Simulation summary

Crystal; Symmetry; Case; Theory; Remark; Change in relaxed cleavage energy per nickel atom (energy of segregation from the crystal to the cleaved surface, negative means embrittlement) [eV]; Relative change in relaxed cleavage energy compared with the pristine crystal [%]
hexagonal Co; #194; cleavage along a (0001) plane doped with Ni at Co sites, Ni areal density 4.78 nm⁻², i.e. 1 per 4 in-plane primitive cells, uncharged cell, interlayer spacing 1.98 Å at the cut; r2SCAN on rescaled PBEsol geometries; the same calculation in PBEsol missed its lab check; 0.01; 0.2